Simulation summary

We ran r2SCAN+rVV10 on the neutral Pb self-interstitial in Pb4S3Se (space group Pmmm, No. 47) (32 atoms per supercell) and found that its largest shift of a host atom is 1.418 Å.
When a neutral Si-on-C antisite in GeSiC (space group P-3m1, No. 164) (24 atoms per supercell) is calculated with r²SCAN, the largest shift of a host atom is 0.286 Å.
We ran r²SCAN on neutral interstitial He in CuSeO4 (space group C2/c, No. 15) (36 atoms per supercell) and found that its largest shift of a host atom is 0.088 Å.
We ran r²SCAN on the neutral O self-interstitial in HCrO2 (space group Cc, No. 9) (32 atoms per supercell) and found that its largest shift of a host atom is 0.747 Å.
When a neutral vacant Mg site in Mg2Y3Ag (space group P4/mmm, No. 123) (24 atoms per supercell) is calculated with r²SCAN, the largest shift of a host atom is 0.091 Å.
We ran r²SCAN on the neutral Ir self-interstitial in BaIrGa2 (space group P6_3/mmc, No. 194) (32 atoms per supercell) and found that its largest shift of a host atom is 0.636 Å.
When a neutral C interstitial in Ca2Zn3Ga4Sn (space group P-4m2) (30-atom cell) is calculated with r²SCAN, the largest shift of a host atom is 0.314 Å.
We ran r²SCAN on the neutral Mg self-interstitial in BaMgAu (space group P31m, No. 157) (27 atoms per supercell) and found that its largest shift of a host atom is 0.922 Å.
We ran r2SCAN+rVV10 on the neutral Te self-interstitial in GeSb2Te4 (space group Pbam, No. 55) (28 atoms per supercell) and found that its largest shift of a host atom is 0.388 Å.
We ran r²SCAN on a neutral vacant F site in TlCrF6 (space group R-3, No. 148) (32 atoms per supercell) and found that its largest shift of a host atom is 0.454 Å.
We ran r²SCAN on neutral interstitial B in PtNi5GeSi5 (space group Pm, No. 6) (24 atoms per supercell) and found that its largest shift of a host atom is 0.403 Å.
When the neutral Fr self-interstitial in FrHO (space group Cmc2_1, No. 36) (36 atoms per supercell) is calculated with PBEsol, the largest shift of a host atom is 1.005 Å.
We ran r²SCAN on neutral interstitial H in PdAu3 (space group Pmm2, No. 25) (32 atoms per supercell) and found that its largest shift of a host atom is 0.097 Å.
We ran r²SCAN on the neutral Y self-interstitial in YMn4Si2 (space group Cmmm, No. 65) (28 atoms per supercell) and found that its largest shift of a host atom is 1.142 Å.
When a neutral vacant Pt site in RuPtGa2 (space group P4/mmm, No. 123) (32 atoms per supercell) is calculated with r²SCAN, the largest shift of a host atom is 0.114 Å.
We ran r²SCAN on the neutral N self-interstitial in Zr5N5O2 (space group C2/m, No. 12) (36 atoms per supercell) and found that its largest shift of a host atom is 0.350 Å.
We ran r²SCAN on a neutral H interstitial in BaLaSb (space group I4/mmm) (30-atom cell) and found that its largest shift of a host atom is 0.059 Å.
We ran PBEsol on neutral interstitial O in Y3Pt8Cu (space group P1, No. 1) (36 atoms per supercell) and found that its largest shift of a host atom is 1.340 Å.
When the neutral Zn self-interstitial in Hg5ZnSeTe5 (space group P1, No. 1) (36 atoms per supercell) is calculated with r²SCAN, the largest shift of a host atom is 0.233 Å.
When neutral interstitial B in W3MoRu12 (space group Pmm2, No. 25) (32 atoms per supercell) is calculated with r²SCAN, the largest shift of a host atom is 0.100 Å.
We ran r²SCAN on a neutral Ti-on-vanadium antisite in TiV4Mo3 (space group P4/mmm, No. 123) (32 atoms per supercell) and found that its largest shift of a host atom is 0.061 Å.
We ran PBEsol on the neutral In self-interstitial in In2Ga6N7Sb (space group Pm, No. 6) (32 atoms per supercell) (remark: doubtful: a label or description may not fit the structure that was computed) and found that its largest shift of a host atom is 2.478 Å.
When neutral interstitial Cu in CsAcSSe (space group R3m, No. 160) (28 atoms per supercell) is calculated with r²SCAN, the largest shift of a host atom is 0.281 Å.
When neutral interstitial O in Zr2Ta3WC6 (space group P-3m1, No. 164) (36 atoms per supercell) is calculated with r²SCAN, the largest shift of a host atom is 0.292 Å.
We ran PBEsol on the neutral Si self-interstitial in CrSi4P4 (space group P1, No. 1) (36 atoms per supercell) and found that its largest shift of a host atom is 1.609 Å.
When the neutral Zn self-interstitial in Cr4ZnGaS8 (space group I-4m2, No. 119) (28 atoms per supercell) is calculated with r²SCAN, the largest shift of a host atom is 1.712 Å.
When the neutral F self-interstitial in CsHgAlF6 (space group P312, No. 149) (27 atoms per supercell) is calculated with r²SCAN, the largest shift of a host atom is 0.564 Å.
We ran r²SCAN on the neutral Se self-interstitial in Co4AgSe8 (space group I-4m2, No. 119) (26 atoms per supercell) and found that its largest shift of a host atom is 0.210 Å.
We ran r²SCAN on neutral interstitial N in MoIr6Rh (space group P-6m2, No. 187) (24 atoms per supercell) and found that its largest shift of a host atom is 0.339 Å.
When neutral interstitial H in Rb3As2 (space group C2/c, No. 15) (30 atoms per supercell) is calculated with r²SCAN, the largest shift of a host atom is 0.099 Å.
When a neutral H interstitial in Mo7RuN8 (space group P3m1) (32-atom cell) is calculated with r²SCAN, the largest shift of a host atom is 0.233 Å.
We ran r²SCAN on the neutral Ba self-interstitial in BaSi2 (space group P6/mmm, No. 191) (36 atoms per supercell) and found that its largest shift of a host atom is 0.618 Å.